Calculated properties

With r²SCAN, we obtain for KLaSiS4 (P21/m, No. 11) (-1.5% [100] uniaxial strain) (remark: doubtful) a m_h* (harmonic average over directions) of 0.724 mₑ.

With GLLB-SC, we obtain for an atomically thin sheet of MgSnS2 (uniaxially strained by +2% along a shortest lattice vector) (remark: doubtful) a m_h* (harmonic average over directions) of 1.611 mₑ.

With optB88-vdW, we obtain for GeSi3O8 (C2) a m_h* (harmonic average over directions) of 2.165 mₑ.

With mBJ, we obtain for w-BN (P63mc) (+1.5% biaxial strain in the (0001) plane) a m_h* (harmonic average over directions) of 0.727 mₑ.

Calculations on ordered MgTe0.25Se0.25S0.5 (Cm, No. 8) with MS2 (remark: doubtful) yield a m_h* (harmonic average over directions) of 0.682 mₑ.

With GGA-PBEsol, we obtain for LuH3O3 (P63, No. 173) a m_h* (harmonic average over directions) of 1.060 mₑ.

With r²SCAN, we obtain for calcite-type strontium carbonate (+1.5% [1-100] uniaxial strain) (remark: doubtful) a m_h* (harmonic average over directions) of 2.668 mₑ.

Calculations on Zn3S2Te (P3m1) with LDA yield a m_h* (harmonic average over directions) of 0.236 mₑ, a Hill-averaged shear modulus G_H of 28.55 GPa, a Hill-averaged Young's modulus of 76.51 GPa, a stiffness matrix element C11 of 126.1 GPa and a stiffness matrix element C12 of 58.91 GPa.

Calculations on Li2TaNbO6 (C2) (+3.6% uniaxial strain along [010]) with GGA-PBEsol yield a m_h* (harmonic average over directions) of 1.432 mₑ, an energy relative to the unstrained structure of 7.394 meV atom⁻¹ and an applied uniaxial stress (σ > 0 for tension) of 5.970 GPa.

Calculations on ordered K0.5Li0.5NbO3 (R3, No. 146) with optB88-vdW (remark: doubtful) yield a m_h* (harmonic average over directions) of 2.588 mₑ.

With optB88-vdW, we obtain for YGaN2 (R-3m, No. 166) (constrained to the ScGaN2 lattice) a m_h* (harmonic average over directions) of 0.674 mₑ.

With r²SCAN, we obtain for Ge3Si3N8 (Pm) a m_h* (harmonic average over directions) of 1.291 mₑ.